formula & symmetry & case & functional & remark & result \\
\hline
amorphous ZrO2 on amorphous Al2O3 & - & O atom (bonded to 4 Al at 1.80 to 2.04 Å; 4.4 Å from the defect's centre; 4.1 Å into the amorphous Al2O3 from the interface) at an O vacancy (charge +2; 3.1 Å into the amorphous Al2O3 from the interface) in a stack & PBEsol ΔSCF on HSE06 geometries & atoms' shifts narrowly missed their lab check; one small model of the interface; includes a wider rearrangement of the stack; atoms move off their sites; the defect has rebonded away from its first site; includes this model's interface dipole & O 1s final-state shift, referenced to the mean peak position in the interior of the pristine amorphous ZrO$_{2}$ 1.10 eV \\
non-crystalline InGaZnO$_{4}$ formed by cooling at 270 kelvin per picosecond & - & O atom (bonded to 3 In and 1 Zn; 2.85 Å from the defect) at interstitial H (charge +1; as a hydroxyl; nearest metals In at 2.4 Å, In at 2.6 Å, Zn at 2.8 Å, Zn at 2.8 Å and Ga at 2.8 Å) & DFT-r2SCAN & not checked against measurements; a learned potential made the glass; without the cell's charged background, about 0.2 eV higher per unit of positive charge; with the core hole its sign may differ & initial-state ΔBE(O 1s) vs. the O mean in the defect-free film -0.15 eV; defect-induced initial-state shift in the O 1s binding energy of the same atom 0.23 eV \\
the aqueous cleavage of the Si-N bond of Si(NH2)2(OH)-NHSiH3 (a cluster model of silicon nitride) by HF2⁻ with NH4⁺ & - & 3 further explicit waters, etchant at 1 mol/L, its parts already together, associative path & LC-ωPBE-D3(BJ)/SMD//B3LYP-D4 & this method missed its lab check & ΔG of the product complex vs. separated reactants (25 °C) -47.4 kJ/mol \\
gaseous ZnCl(OEt) & - & name: chloro(ethoxo)zinc & CCSD(T)//ωB97X-D3(BJ) & not checked against measurements & vertical ionisation energy (VIE) 10.05 eV; adiabatic ionisation potential (AIP) 9.70 eV; EA (adiabatic) 0.73 eV; anion vertical electron detachment energy (VEDE) 2.14 eV \\
wurtzite AlN with Mg on 12.5% of the cation sites and Hf on 12.5% of the cation sites, with the dopants filling adjacent basal planes in turn & - & stress-free, Al36Mg6Hf6N48 cell & DFT-PBEsol & the same calculation in r2SCAN+rVV10 missed its lab check & high-frequency dielectric constant perpendicular to the c axis 5.14; electronic dielectric constant along [0001] 5.23 \\
Cu 5-atom cluster on dimerized Si(100)-(2×1) carrying a single H on every dimer atom & - & lowest-lying isomer found, unreacted with the support & r²SCAN+rVV10 & this method missed its lab check; an atom lies within the surface; includes the cost of raising sunken adatoms to the surface; rests on an intact structure that is metastable against reacting with the surface & E$_{b}$/n relative to isolated adatoms (positive = attractive) 0.60 eV; E$_{detach}$ (one atom to an isolated adatom) 0.84 eV \\
theta-aluminium oxide & - & F substituting for O, charge 0, spin 1/2, on the O site with 3 Al at a mean 1.79 Å, about Cs symmetry, nucleus: Al with 6 O at 1.84 to 2.01 Å, 3.23 Å from the atom with the most spin, mean of 2 alike & DFT-HSE06 & this charge is never the stable one; the sign means little, as η is near 1 & ²⁷Al C$_{Q}$ 3.07 MHz; nuclear quadrupole coupling asymmetry η 1 \\
formation of neutral [Zn(HO$_{2}$)(OH)(H$_{2}$O)$_{3}$] plus H$_{2}$O and H⁺ from the [Zn(HO$_{2}$)(H$_{2}$O)$_{5}$]⁺ cation in water & - & ligand, in any protonation state: peroxide & DLPNO-CCSD(T)/CBS//B3LYP-D4 plus ωB97M-V/SMD solvation with no outer waters and a literature proton hydration energy & the same calculation in ωB97M-V/SMD missed its lab check; the method's mean absolute error on like measurements is 4.4 log units & pKa value at 25 °C 7.8 \\
clean molybdenum (110) surface & - & reaction Ru(EtCp)2 → Ru(EtCp)* + EtCp* (Ru(EtCp)2 = bis(ethylcyclopentadienyl)ruthenium) at a full inhibitor layer of butylphosphonic acid (bound by BuPO3H2 → PC4H10O3* + ½ H2; 5.9 per nm²), less one molecule per cell,, 1.54 nm² surface unit cell & optB88-vdW//r²SCAN+rVV10 & not checked against measurements; a surface atom is drawn up, over an unknown barrier; from a constrained structure, not a true saddle; its electronic state is in doubt; the reference layer relaxed to a lower form & transition-state energy referenced to the reactants at infinite separation 7.97 eV; activation energy E$_{a}$ referenced to the adsorbed state 8.83 eV; change in transition-state energy due to the inhibitor (inhibited − uninhibited, most favorable site on each) 10.15 eV \\
hydroxylated monoclinic ZrO$_{2}$($\bar{1}$11) facet bearing 4.5 bridging OH groups per square nanometer & - & reaction [C4H9S]* + Ru(tmm)(CO)3 → [C4H9S]Ru(tmm)(CO)2* + CO (Ru(tmm)(CO)3 = tricarbonyl(trimethylenemethane)ruthenium) at a full inhibitor layer of butanethiol (bound by BuSH + OH* → C4H9S* + H2O; 3.0 per nm²), A = 1.33 nm², P = 10 Pa & transition-state theory on optB88-vdW//r²SCAN+rVV10 & not checked against measurements; an unconfirmed saddle; with estimated vibrations & E$_{a}$(from adsorbed state, 250 °C) in the Arrhenius rate law 1.64 eV; log10 of the first-order rate constant for reaction of the adsorbed species, in s⁻¹, at 250 °C -2.8; log10(k$_{rev}$/s⁻¹) at 250 °C 6.9; log10 of the reactive sticking probability at 250 °C -12.3 \\
3C-silicon carbide & F$\bar{4}$3m, No. 216 & Ru substituting for C, optimal growth conditions for doping, Ru at -0.84 eV and C at -0.11 eV on a chemical-potential scale where the pure elements are 0 & r²SCAN with HSE06 band edges & not converged with the cell's size; not checked against measurements & formation energy in the +2 charge state with the Fermi level at the valence band maximum 4.29 eV; formation energy in the +1 charge state with the Fermi level at the valence band maximum 5.05 eV; formation energy in the 0 charge state with the Fermi level at the valence band maximum 5.80 eV; formation energy in the -1 charge state with the Fermi level at the valence band maximum 8.57 eV; formation energy with the Fermi level at midgap 5.80 eV \\
MgSiO$_{3}$ in the amorphous state & - & reaction Mg-O + H2O → Mg-OH + H-O of one molecule with one Mg-O bond, at one representative 1.99 Å Mg–O bond, attacked Mg coordinated by 5 O, leaving O by 1 Si and 2 Mg at 121° and 145° to that bond & transition-state theory on r²SCAN+rVV10 & not checked against measurements; a learned potential made the glass; other bonds change too; includes the molecule's move from another atom, where it may react more easily; rough, as the saddle's unstable mode wasn't resolved; the attacked bond doesn't fully break; the product is barely a minimum; no tunnelling or back reaction & log₁₀ A (pre-exponential factor A in s⁻¹, with zero-point correction, 25 °C) 13.2; log₁₀ A (pre-exponential factor A in s⁻¹, with zero-point correction, 400 °C) 13.1; log₁₀ A (pre-exponential factor A in s⁻¹, with zero-point correction, 900 °C) 13.1 \\
hydroxylated m-HfO$_{2}$($\bar{1}$11) with terminal and bridging OH coverages of 2.3 and 2.3 nm⁻² & - & Hf atom (in ClHHfO; bonded to O and Cl, and to 2 O of the surface) of the adsorbed product of the step (O)2HfCl2* + H2O → (O)2HfCl(OH)* + HCl (earlier: HfCl4 binds at O-H and loses Cl as HCl, then the grafted group loses Cl as HCl to another O-H), θ = 0.76 nm⁻² & r²SCAN ΔSCF on r²SCAN+rVV10 geometries & not checked against measurements; the product may have lower forms; less sure for a transition metal in a compound & hafnium 4f7/2 core-electron binding energy shift (ΔCEBE) from Hf bonded to 4 Cl in gaseous HfCl$_{4}$ -2.51 eV; initial-state term of ΔE$_{B}$(Hf 4f7/2) relative to Hf attached to 4 Cl in HfCl$_{4}$ gas -1.62 eV; screening contribution to the Hf 4f7/2 binding energy shift with respect to Hf bound to 4 Cl atoms in gaseous HfCl$_{4}$ -0.89 eV \\
overlayer of NH$_{3}$ on Si-terminated TiSi(210) (b < c < a setting) & - & 0.97 nm² surface supercell & optB88-vdW//rev-vdW-DF2 & not checked against measurements & average adsorption energy per adsorbate at a coverage of 1.0 nm⁻² (negative if bound) -1.21 eV; average adsorption energy per adsorbate at a coverage of 2.1 nm⁻² (negative if bound) -1.14 eV; average adsorption energy per adsorbate at a coverage of 3.1 nm⁻² (negative if bound) -1.07 eV; average adsorption energy per adsorbate at a coverage of 4.1 nm⁻² (negative if bound) -1.02 eV; average adsorption energy per adsorbate at a coverage of 5.1 nm⁻² (negative if bound) -0.84 eV; average adsorption energy per adsorbate at a coverage of 6.2 nm⁻² (negative if bound) -0.73 eV \\
the aqueous equilibrium [Al(C4H4O6)(H2O)4]⁺ ⇌ [Al(C4H3O6)(H2O)3] + H2O + H⁺ & - & ligand, in any protonation state: L-tartrate & r²SCAN-D4/SMD//B3LYP-D4 with no outer waters and a literature proton hydration energy & the same calculation in ωB97M-V/SMD missed its lab check; the method's mean absolute error on like measurements is 4.0 log units & pKa value at 25 °C 1.0 \\
gas-phase electron-impact dissociative ionization e + AgCl(C$_{2}$H$_{4}$) → Ag(C$_{2}$H$_{4}$)⁺ + Cl + 2e & - & - & CCSD(T)//ωB97X-D3(BJ) & not checked against measurements & reaction threshold energy from thermochemistry at 0 K 10.28 eV \\